Simulation summary

crystal & space group & case & theory & remark & result \\
\hline
4H-SiC & P63mc & Be on Si's site next to vanadium (V, which isn't a vacancy) on Si's site, 4H polytype, charge -1, on the Si site with 4 C at 1.88 to 1.89 Å and the Si site with 4 C at 1.89 to 1.90 Å & r2SCAN & - & Si Bader charge (mean of 2 atoms, 3.4 Å from defect centre) 2.73 e; Bader charge of one Si atom 3.7 Å from the defect center 2.73 e; Si Bader charge (mean of 2 atoms, 4.0 Å from defect centre) 2.73 e; Si Bader charge (mean of 2 atoms, 4.3 Å from defect centre) 2.73 e \\
hydrogen-passivated Si(100)-2×1 surface with a single H on every dimer atom & - & surface Si atom (bonded to 3 Si, and to Cu of the adsorbate; 0.1 Å below the adsorbate-free surface's top heavy atom) beside the adsorbed product of the step Si-H* + Cu(dmap)2 → Si-Cu(dmap)* + Hdmap (dmap = 1-dimethylamino-2-propoxo), adsorbed at a surface density of 0.85 × 10¹⁴ per cm² & r2SCAN on r2SCAN+rVV10 geometries & the product may have lower forms & net Bader charge of the silicon atom in the ground state 0.01 e; final-state partial charge on Si from Bader analysis, including the charge of the core hole -1.14 e; Si local magnetic moment (spin part, ground state) 0.14 μB; local spin moment of Si in the presence of the core hole 0.10 μB \\
pristine CoSi$_2$(111) terminated by a complete Si–Co–Si triple layer & - & surface Si atom (bonded to 4 Co and 2 Si, and to Ti of the adsorbate; 1.4 Å below the adsorbate-free surface's top heavy atom) beside reacted TiI4 (split into I3Ti (on Co and Si) and I (on Co and Si)), adsorbed at a surface density of 0.91 × 10¹⁴ per cm² & r2SCAN on r2SCAN+rVV10 geometries & other products may be lower & net Bader charge of the silicon atom in the ground state 0.44 e; final-state partial charge on Si from Bader analysis, including the charge of the core hole -0.52 e \\
W & Pm-3n & silicon diffusion by exchange with a vacancy, substituting for W, as a complex with a vacant W site & r2SCAN & - & Bader charge of Si in the lowest-energy configuration -0.66 e; μ(Si) in the lowest-energy state 0 μB; defect-induced volume change upon relaxation, lowest-energy state -10.6 Å³; closest Si-W contact in the lowest-energy structure 2.72 angstrom \\
hydroxylated α-cristobalite SiO$_2$(101) (single silanols, 4.9 OH/nm²) & - & Si atom (in C6H18ClSb2Si2; bonded to 3 C and Sb; one of 2 alike) of the adsorbed product of the step O-SbCl2* + Sb(SiMe3)3 → O-SbCl(Sb(SiMe3)2)* + SiMe3Cl (earlier: SbCl3 binds at O-H and loses Cl as HCl), adsorbed at a surface density of 0.61 × 10¹⁴ per cm² & r2SCAN on r2SCAN+rVV10 geometries & the product may have lower forms & net Bader charge of the silicon atom in the ground state 2.33 e; full span of initial-state Si 2p3/2 XPS shifts within the set of like atoms (highest − lowest) 0.17 eV \\
RuAl & Pm-3m & silicon diffusion by exchange with a vacancy, starting from an Si_Ru–V_Ru pair, whose minimum-energy arrangement puts Si on the Al sublattice & r2SCAN & - & Bader charge on Si at the saddle point -0.22 e; Si magnetic moment at the saddle point 0 μB; relaxation volume at the saddle point 2.5 Å³; minimum Si-Ru distance at the transition state 2.36 angstrom; minimum Si-Al distance at the transition state 2.45 angstrom \\
clean Ru(0001) & - & Si atom (in C3H9Si; bonded to 3 C, and to 3 Ru of the surface) of the adsorbed product of the step SiMe3(NMe2) → SiMe3* + NMe2*, adsorbed at a surface density of 0.99 × 10¹⁴ per cm² & r2SCAN on r2SCAN+rVV10 geometries & the product may have lower forms & net Bader charge of the silicon atom in the ground state 2.09 e; final-state partial charge on Si from Bader analysis, including the charge of the core hole 1.15 e; adsorbate Bader electron gain in the core-hole state (overstates charge transfer) 1.05 \\